DFT results

monoclinic LaGaSe2 (space group P2_1), biaxially strained by +2% in the (001) plane
functional: DFT-LDA
elastic strain energy: 7.266 meV/atom
average of the two in-plane principal stresses (tension taken as positive): 2.485 GPa

rhombohedral ordered Zn0.25Hg0.75S0.75Se0.25 (space group R3m)
functional: Stillinger-Weber (force field)
K_0: 73 GPa

rhombohedral ordered Ba0.25Ca0.75Ge2 (space group R32), uniaxial strain ∥ [0001]: -4.5%
functional: GGA-PBEsol
cell volume per atom: 23.7 A^3/atom

orthorhombic Ba4BiAsO8 (space group Cmmm), in the unit cell of Ba4BiSbO8
functional: GW (G0W0@r2SCAN)
computed E_g^dir: 3.126 eV